When diffusion of interstitial tantalum in molybdenum monocarbide (MoC) (P-6m2, #187) is calculated with r2SCAN meta-GGA (remark: not checked against measurements; a lower path may be missing), the migration barrier within the (001) plane is 4.00 eV, the upper bound on the 3D migration barrier is 4.24 eV, the highest saddle-point energy along the Ta diffusion path relative to bulk Ta is 12.38 eV and the Em for the direct interstitial mechanism, solute never residing on a host site is 3.56 eV. When K migration by the interstitial mechanism in zinc-blende InP (F-43m) (path: the lowest for long-range travel, charge +1) is calculated with r2SCAN meta-GGA, the migration barrier Em is 1.30 eV. We ran r2SCAN meta-GGA on diffusion of the pair of substitutional Sn and a vacancy on Cu sites in bulk θ-CuAl2 (remark: not checked against measurements; the defect's lowest form includes an antisite, and might come apart; a path might leave an antisite behind) and found that its migration activation energy is 1.33 eV. We ran DFT (PBEsol) on interstitial Mo in Al8Mo3 (C2/m) (cell with β = 101°) (remark: the same calculation in r2SCAN missed its lab check on diffusion in compounds; its lowest form is Mo on Al's site plus Al interstitial; a lower path may exist) and found that its migration barrier along the a axis is 0.85 eV, its activation energy for diffusion along a (formation + migration), stoichiometric crystal at 300 °C is 6.16 eV, its saddle-point energy relative to the unreconstructed defect, along a is 0.58 eV, its migration energy along the b axis is 0.80 eV, its Qb (formation plus migration), stoichiometric composition at 300 °C is 6.11 eV and its saddle-point energy relative to the unreconstructed defect, along b is 0.53 eV. We ran r2SCAN meta-GGA on diffusion of interstitial chromium in tantalum disilicide (TaSi₂) (P6₂22, #180) (remark: not checked against measurements; a lower path may be missing) and found that its diffusion barrier along [001] is 1.90 eV, its barrier to long-range 3D migration is 2.15 eV and its highest saddle-point energy along the Cr diffusion path relative to bulk Cr is 5.12 eV. When diffusion of interstitial sodium in dimolybdenum carbide (Mo₂C) (Pbcn, #60) (setting with a shortest and b longest) is calculated with PBEsol on r2SCAN geometries (remark: not checked against measurements), the diffusion barrier along [001] is 0.84 eV, the barrier to long-range 3D migration is 2.34 eV and the highest saddle-point energy along the Na diffusion path relative to bulk Na is 7.54 eV. We ran RPBE on r2SCAN geometries on diffusion of interstitial cadmium in zirconium nitride (ZrN) (Fm-3m, #225) (remark: not checked against measurements) and found that its barrier to long-range 3D migration is 2.06 eV, its highest saddle-point energy along the Cd diffusion path relative to bulk Cd is 13.29 eV, its relative energy of the true interstitial configuration, referenced to the most stable configuration with the atom on a host site is 1.34 eV and its Em for the direct interstitial mechanism, solute never residing on a host site is 0.72 eV. We ran r2SCAN meta-GGA on diffusion of interstitial vanadium in dimolybdenum nitride (Mo₂N) (I4₁/amd, #141) (remark: not checked against measurements; the host's order may not be its lowest; the perfect host can distort, which makes this less sure; the ideal crystal is unstable in this method; too small to resolve in some methods) and found that its diffusion barrier along [010] is 0.28 eV and its barrier to long-range 3D migration is 0.56 eV. When vacancy-mediated migration of antimony in iridium monosilicide (IrSi) (Pnma, #62) (substitutional on the Si site, paired with a Si vacancy, b < a < c setting) is calculated with PBEsol on r2SCAN geometries (remark: not checked against measurements; an upper bound; activation energies built on it missed their lab check), the diffusion barrier along [010] is 1.59 eV, the upper bound on the 3D migration barrier is 3.16 eV and the peak energy of the highest impurity–vacancy exchange step, measured from the most strongly bound impurity–vacancy pair is 1.28 eV. When vacancy-mediated migration of palladium in niobium carbide (NbC) (Fm-3m, #225) (substituting for Nb, as a complex with a vacant Nb site) is calculated with r2SCAN meta-GGA (remark: not checked against measurements; activation energies built on it missed their lab check), the barrier to long-range 3D migration is 4.03 eV and the peak energy of the highest impurity–vacancy exchange step, measured from the most strongly bound impurity–vacancy pair is 4.03 eV. We ran PBEsol on r2SCAN geometries on vacancy-mediated migration of tungsten in trimolybdenum silicide (Mo₃Si) (Pm-3n, #223) (substituting for Mo, as a complex with a vacant Mo site) (remark: not checked against measurements; an upper bound; activation energies built on it missed their lab check) and found that its diffusion barrier along [100] is 3.24 eV, its upper bound on the 3D migration barrier is 3.44 eV and its peak energy of the highest impurity–vacancy exchange step, measured from the most strongly bound impurity–vacancy pair is 1.50 eV. When vacancy-mediated migration of chromium in ScAl (Pm-3m, #221) (substituting for Sc, as a complex with a vacant Sc site) is calculated with optB86b-vdW on r2SCAN geometries (remark: not checked against measurements; the whole cell distorts, so it may depend on the cell's size; an upper bound; activation energies built on it missed their lab check), the barrier to long-range 3D migration is 1.54 eV and the peak energy of the highest impurity–vacancy exchange step, measured from the most strongly bound impurity–vacancy pair is 1.41 eV. When the Si vacancy on Ru/Si-terminated Pnma Ru2Si(100) (lowest-energy termination, no surface reconstruction) is calculated with RPBE (remark: the same calculation in r2SCAN missed its lab check on pure metals' adatoms; its lowest form is Ru vacancy plus Ru on Si's site; a lower path may exist; a lower form of the defect may exist; may depend on the cell's size; may not be converged with the cell's size; uses lower magnetic states in which it wasn't relaxed; this ideal face wouldn't be stable in equilibrium), the activation energy for migration along [010] is 1.63 eV, the Q∥ (E_f + Em) for diffusion parallel to [010], stoichiometric crystal at 300 °C is 2.88 eV and the barrier height for diffusion in the [010] direction (lowest metastable state on the path taken as zero) is 1.46 eV. When diffusion of interstitial gallium in cubic boron nitride (path: the lowest for long-range travel, charge +1) is calculated with HSE06 hybrid DFT (remark: not checked against measurements), the migration barrier Em is 5.52 eV. We ran r2SCAN meta-GGA on Fe migration by the vacancy mechanism in Ni3Si (Pm-3m) (on Ni's site, paired with a vacancy of Ni) (remark: not checked against measurements; an upper bound; activation energies built on it missed their lab check) and found that its barrier to long-range 3D migration is 1.14 eV and its peak energy of the highest impurity–vacancy exchange step, measured from the most strongly bound impurity–vacancy pair is 0.73 eV. When Zn migration by the interstitial mechanism in cubic Y2O3 (Ia-3) (path: the lowest for long-range travel, charge +2) is calculated with DFT (PBEsol) (remark: not checked against measurements), the migration barrier Em is 0.74 eV, the pressure derivative of the migration barrier, dE_m/dP is -2.8 Å3, the rate of change of the diffusion barrier with equibiaxial tensile strain in the (001) plane, lowest value over orientations is -12 meV/%, the rate of change of the diffusion barrier with equibiaxial tensile strain in the (001) plane, highest value over orientations is 56 meV/%, the min. dE_m/dε over orientations (uniaxial stress ∥ [110], tensile ε > 0) is -40 meV/% and the largest (most positive) strain coefficient of the migration energy among orientations, under uniaxial tension along [110] is 74 meV/%. When Ta migration by the vacancy mechanism in RuTi (Pm-3m) (on Ti's site, paired with a vacancy of Ti) is calculated with r2SCAN meta-GGA (remark: not checked against measurements; activation energies built on it missed their lab check), the barrier to long-range 3D migration is 3.46 eV and the peak energy of the highest impurity–vacancy exchange step, measured from the most strongly bound impurity–vacancy pair is 3.46 eV. When vacancy-mediated migration of lanthanum in titanium disilicide (TiSi₂) (Cmcm, #63) (substituting for Si, with an Si vacancy partner, cell setting a < c < b) is calculated with RPBE on r2SCAN geometries (remark: not checked against measurements; activation energies built on it missed their lab check), the diffusion barrier along [100] is 2.28 eV, the upper estimate of the hopping barrier for two-dimensional migration within the (010) plane is 2.37 eV, the upper bound on the 3D migration barrier is 3.62 eV and the peak energy of the highest impurity–vacancy exchange step, measured from the most strongly bound impurity–vacancy pair is 2.28 eV. We ran RPBE on r2SCAN geometries on diffusion of interstitial palladium in vanadium nitride (VN) (P-6m2, #187) (remark: not checked against measurements) and found that its barrier to long-range 3D migration is 0.98 eV, its highest saddle-point energy along the Pd diffusion path relative to bulk Pd is 13.47 eV, its relative energy of the true interstitial configuration, referenced to the most stable configuration with the atom on a host site is 0.36 eV and its Em for the direct interstitial mechanism, solute never residing on a host site is 1.52 eV. We ran r2SCAN meta-GGA on Pt migration by the vacancy mechanism in TiSi (Pnma) (on Si's site, paired with a vacancy of Si, axes b < c < a) (remark: not checked against measurements; an upper bound; activation energies built on it missed their lab check) and found that its diffusion barrier along [010] is 3.22 eV, its upper bound on the 3D migration barrier is 3.27 eV and its peak energy of the highest impurity–vacancy exchange step, measured from the most strongly bound impurity–vacancy pair is 0.75 eV. When In migration by the vacancy mechanism in Ta2C (P-3m1) (on Ta's site, paired with a vacancy of Ta) is calculated with r2SCAN meta-GGA (remark: not checked against measurements; activation energies built on it missed their lab check), the migration barrier within the (001) plane is 4.06 eV, the upper bound on the 3D migration barrier is 6.42 eV and the peak energy of the highest impurity–vacancy exchange step, measured from the most strongly bound impurity–vacancy pair is 1.91 eV. We ran RPBE on r2SCAN geometries on vacancy-mediated migration of titanium in divanadium nitride (V₂N) (P-31m, #162) (substituting for V, as a complex with a vacant V site) (remark: not checked against measurements; a lower path may be missing; activation energies built on it missed their lab check) and found that its migration barrier within the (001) plane is 2.46 eV, its upper bound on the 3D migration barrier is 2.53 eV and its peak energy of the highest impurity–vacancy exchange step, measured from the most strongly bound impurity–vacancy pair is 2.29 eV. When diffusion of the Ti self-interstitial along the Σ13 (510)[001] symmetric tilt grain boundary in rock-salt TiN is calculated with r2SCAN meta-GGA (remark: not checked against measurements; may depend on the cell's width), the migration energy barrier in the [1-50] direction is 5.79 eV, the minimum migration barrier over directions, relative to the bulk value is 0.68 eV and the migration barrier in the easiest direction minus the bulk's, plus the segregation energy is -8.34 eV. When vacancy-mediated migration of bismuth in zirconium disilicide (ZrSi₂) (Cmcm, #63) (on Si's site, paired with a Si vacancy, axes c < a < b) is calculated with r2SCAN meta-GGA (remark: not checked against measurements; activation energies built on it missed their lab check), the diffusion barrier along [100] is 1.06 eV, the upper estimate of the hopping barrier for two-dimensional migration within the (010) plane is 1.08 eV, the upper bound on the 3D migration barrier is 2.74 eV and the peak energy of the highest impurity–vacancy exchange step, measured from the most strongly bound impurity–vacancy pair is 0.45 eV. We ran optB86b-vdW on r2SCAN geometries on In migration by the interstitial mechanism in V2AlC (P63/mmc) (remark: not checked against measurements) and found that its migration barrier within the (001) plane is 0.96 eV, its upper bound on the 3D migration barrier is 8.39 eV, its highest saddle-point energy along the In diffusion path relative to bulk In is 5.17 eV, its relative energy of the true interstitial configuration, referenced to the most stable configuration with the atom on a host site is 0.92 eV and its Em for the direct interstitial mechanism, solute never residing on a host site is 7.70 eV. We ran DFT (PBEsol) on diffusion of the interstitial H along the Σ19 (331)[1-10] symmetric tilt grain boundary in diamond-cubic Si (charge -1) (remark: not checked against measurements; no finite-size charge correction; a filled level lies in the conduction band, so the defect's own charge may not be the cell's) and found that its migration energy barrier in the [11-6] direction is 0.69 eV and its minimum migration barrier over directions, relative to the bulk value is -0.21 eV. When diffusion of the interstitial C in bulk RuAl is calculated with r2SCAN meta-GGA (remark: this method missed its lab check), the migration activation energy is 1.72 eV. We ran PBEsol on r2SCAN geometries on vacancy-mediated migration of palladium in dititanium nitride (Ti₂N) (P4₂/mnm, #136) (substituting for Ti, as a complex with a vacant Ti site) (remark: not checked against measurements; activation energies built on it missed their lab check) and found that its barrier to long-range 3D migration is 2.32 eV and its peak energy of the highest impurity–vacancy exchange step, measured from the most strongly bound impurity–vacancy pair is 1.24 eV. We ran r2SCAN meta-GGA on diffusion of the pair of substitutional S and a vacancy on Al sites along the coincidence interface of Al-terminated θ-CuAl2(001) with TiN(001) (matched at 1:4 surface cells, rotated by 0°, TiN strained by 0.3% and 0.3%) (remark: this method missed its lab check; an idealized interface) and found that its migration energy barrier in the [010] direction is 1.06 eV, its migration energy barrier in the [-100] direction is 1.06 eV, its minimum migration barrier over directions, relative to the bulk value is 0.16 eV and its migration barrier in the easiest direction minus the bulk's, plus the segregation energy is -0.64 eV. We ran optB86b-vdW on r2SCAN geometries on V migration by the vacancy mechanism in HfN (Fm-3m) (on Hf's site, paired with a vacancy of Hf) (remark: not checked against measurements; activation energies built on it missed their lab check) and found that its barrier to long-range 3D migration is 3.77 eV and its peak energy of the highest impurity–vacancy exchange step, measured from the most strongly bound impurity–vacancy pair is 3.25 eV. We ran r2SCAN meta-GGA on vacancy-mediated migration of scandium in nickel monoaluminide (NiAl) (Pm-3m, #221) (substituting for Ni, as a complex with a vacant Ni site) (remark: not checked against measurements; an upper bound; activation energies built on it missed their lab check) and found that its barrier to long-range 3D migration is 2.86 eV and its peak energy of the highest impurity–vacancy exchange step, measured from the most strongly bound impurity–vacancy pair is 1.05 eV. We ran DFT (PBEsol) on vacancy-mediated lithium diffusion on the beryllium sublattice in wurtzite beryllium oxide (P6₃mc, #186) (path: the lowest for long-range travel within one plane, charge -3) (remark: the pair may not be bound; not checked against measurements) and found that its migration barrier Em is 1.58 eV.